r²SCAN gives orthorhombic Ba₆GaSi₂ in Immm a formation energy of -0.34 eV per atom.
r²SCAN gives orthorhombic Pd₃PtSr₄ in Pmm2 a formation energy of -0.68 eV per atom.
r²SCAN predicts that hexagonal CuGe₂Pt₃Sc₃ in P6̄2m has a formation energy of -1.04 eV per atom.
r2SCAN+rVV10 predicts that trigonal BaBr₆TlY in P3̄1c has a formation energy of -1.96 eV per atom.
r²SCAN predicts that trigonal CaIrP₂Rh in P3₂21 has a formation energy of -1.07 eV per atom.
r2SCAN+rVV10 predicts that monoclinic AuBaScTe₃ in P2₁/m has a formation energy of -1.32 eV per atom.
r²SCAN predicts that tetragonal AgMg₇ in I4/mmm has a formation energy of -0.02 eV per atom.
r²SCAN gives tetragonal Au₂TiV₅ in P4̄m2 a formation energy of -0.17 eV per atom.